| crystal | space group | system | functional | remark | result |
|---|---|---|---|---|---|
| La3NPBi | P21/m | (010) face, 8.6 Å slab | DFT (PBEsol) | - | valence band maximum below the vacuum level 3.05 eV |
| Ga7AlTe3Se5 | P3m1 | point defect Cl_{Se} (site 2 of 5), 1 out of 15 | r2SCAN+D3(BJ) | - | cell length a 3.884 Å; cell length c 32.75 Å; avg. dopant–NN distance (3 neighbors) 2.560 Å; volume change per atom -0.034 % |
| K4Pd2TeSe3 | Cm | - | HSE06 hybrid DFT | - | mass per unit volume 4.102 g/cm^3; average nearest-neighbor distance ⟨dNN⟩ 2.847 Å; cell length a 12.22 Å; b-axis length 3.839 Å; cell length c 12.67 Å; β angle of the conventional unit cell 89.88 degrees |
| LiScNiSi | F-43m | point defect Li_{Sc} (q = 0), 32-atom cell, chemical potentials of the pure elements | DFT-LDA | doubtful: it includes the strain energy of another functional's geometry | energy of formation 1.71 eV |
| CaZnTa2N2O4 | I-42m | - | r2SCAN meta-GGA | - | calculated band-gap energy 1.35 eV |
| V5Se2S2 | C2/m | - | HISS | - | calculated band-gap energy 0.00 eV |
| Nb3Ru5Co2Ag2 | Pm | point defect Ag_{Ru} (q = 0) (next to 2 Co, 4 Nb and 6 Ru), 24-atom cell, chemical potentials of the pure elements | DFT (PBEsol) | - | energy of formation 1.18 eV |
| TiNb2Mo3 | Cmm2 | (010) face, 6.8 Å slab | HSE06 hybrid DFT | - | density of states within about 0.2 eV of the Fermi energy 1.032 states/eV per atom |
| SrIrGe3 | I4mm | (100) surface, 13.3 Å film | DFT-LDA | doubtful: it includes the strain energy of another functional's geometry | surface energy 1.10 J m⁻² |
| TiNb2Ru3 | P-3m1 | - | PET-OMAD-S (machine-learned potential) | - | enthalpy of formation -0.35 eV per atom |
| HgZn7Se8 | Pm | Cl substituting for Se (site 3 of 8), 1 in 16 | r2SCAN meta-GGA | - | cell length a 7.029 Å; b-axis length 4.038 Å; cell length c 13.56 Å; avg. dopant–NN distance (4 neighbors) 2.608 Å; volume change per atom 0.642 % |
| ZrTiSe3Te | P3m1 | point defect Nb_{Ti}, 1 out of 4 | HSE06+D3(BJ) | - | ΔE_sub 1.27 eV |
| Sr2Cu | I4/mcm | (101) surface, 7.7 Å film | HSEsol | - | vacuum work function 2.51 eV |
| FeGeO3 clinopyroxene | C2/c | (001) surface, 10.0 Å film | r2SCAN meta-GGA | - | valence band maximum below the vacuum level 4.61 eV |
| Sc4IrZn3 | P4/mmm | - | r2SCAN meta-GGA | - | cell length a 4.643 Å; cell length c 6.631 Å |
| CuIrGeS4 | Imma | neutral S-on-Ir antisite, 28-atom cell, from the pure elements | HSE06 hybrid DFT | doubtful: it includes the strain energy of another functional's geometry | energy of formation 5.29 eV |
| CaCu2Si | P63/mmc | (10-10) surface, 7.0 Å film | r2SCAN+rVV10 | doubtful | vacuum work function 3.37 eV |
| Ti3Co5Al2 | P4/mmm | - | SevenNet-0 (machine-learned potential) | - | bulk modulus K 160 GPa |
| SrCaSb2O2Se3 | Cm | - | HSE06 hybrid DFT | doubtful: it includes the strain energy of another functional's geometry | enthalpy of mixing ΔH_mix from the C2/m end members Ca2Sb2O2Se3 and Sr2Sb2O2Se3 1.744 meV per atom |
| Al3As2Sb | P63mc | (10-10) face, 7.1 Å slab | r2SCAN+rVV10 | - | valence band maximum below the vacuum level 5.06 eV |
| Sc6Se2Te3S | C2 | - | DFT (PBEsol) | - | enthalpy of formation -1.48 eV per atom |
| Ta5C2N3 | P-6m2 | point defect V_{Ta} (q = 0) (next to 3 C and 3 N), supercell of 40 atoms | r2SCAN meta-GGA | - | density of states within about 0.4 eV of the Fermi energy 0.383 states/eV per atom |
| Mg3Au2Ag2 | C2/m | - | DFT (PBEsol) | - | cell length a 7.939 Å; b-axis length 4.586 Å; cell length c 7.184 Å |
| rocksalt HfC | - | - | HSE12s | - | density of states within about 0.4 eV of the Fermi energy 0.103 states/eV per atom |